Computed values

compound & symmetry & system & theory & volume [Å³/atom] \\
\hline
HfZr2TiN2 & Amm2 & - & PBEsol & 14.6 \\
K2Na2HfTe4 & C222 & - & PBEsol & 40.5 \\
Zr2S & Cmcm & - & GFN1-xTB (tight binding) & 24.8 \\
V$_3$S$_3$SeTe$_2$ & Cm & - & rVV10 & 21.4 \\
ordered Cd$_{0.25}$Hg$_{0.75}$S & R3m & P = 0.5 GPa & PBEsol & 25.0 \\
lanthanum platinum germanide (LaPt$_2$Ge$_2$) & I4/mmm & - & r2SCAN+SOC & 19.6 \\
B$_7$N$_5$P$_2$ & I$\bar{4}$m2 & - & PBEsol & 7.3 \\
indium gallium aluminum arsenide (InGaAlAs$_3$) & P3m1 & uniaxial strain ε = +1.5% along [0001] & r2SCAN+D3(BJ) & 24.5 \\
ordered Ca$_2$Pd$_2$Zn$_{0.5}$Hg$_{0.5}$ & C2/m & - & PET-OMat-S (machine-learned potential) & 22.6 \\
ZnSrAsF & P4/nmm & - & PET-OMAD-S (machine-learned potential) & 18.7 \\
SrAg2Se2 & R-3m & - & HSE06 & 24.5 \\
ordered Zn$_{0.6}$Cd$_{0.4}$S$_{0.4}$Te$_{0.6}$ & Cm & - & PBE0-1/3 & 27.1 \\